First-principles data

Q: What does DFT (r2SCAN) give for YRu2 (#227)?
A: The calculated density is 9.12 g/cm³, the formation energy with respect to competing phases is 27 meV/atom, the energy of cohesion is 5.86 eV atom⁻¹ and the DOS at EF is 0.86 per eV per atom.

Task: estimate the r2SCAN+rVV10 result for Rb2BaBr4 (I-42d).
Answer: calculated density 4.24 g/cm³, formation energy with respect to competing phases -3 meV/atom and energy of cohesion 3.64 eV atom⁻¹

Q: What does r2SCAN+D4 give for GeSeS (#6)?
A: The calculated density is 4.12 g/cm³ and the formation energy with respect to competing phases is 50 meV/atom.
Experiment gives GeSeS (β) a density of 3.6 g/cm³ (phase obtained by shock compression).

Task: estimate the DFT (r2SCAN) result for LaNiAsO (#129).
Answer: calculated density 6.87 g/cm³, formation energy with respect to competing phases -78 meV/atom, energy of cohesion 5.62 eV atom⁻¹ and DOS at EF 0.37 per eV per atom